DFT results

| Compound | Case | Functional | Remark | Shortest Si–F bond length [angstrom] | max. Si-F bond distance [angstrom] | Length of the Si-O bond to the substrate [angstrom] | Height above the topmost non-hydrogen atom of the adsorbate-free surface [angstrom] |
|---|---|---|---|---|---|---|---|
| α-cristobalite SiO2(101) with 2.4 OSiMe3 and 2.4 OH per nm² | Si atom (bonded to 2 F, and to O of the surface) of intact adsorbed SiF2, coverage 0.61 per nm² | r2SCAN+rVV10 | one of several forms of this termination; at best metastable, as a reacted form is lower | 1.62 | 1.64 | 2.10 | -1.6 |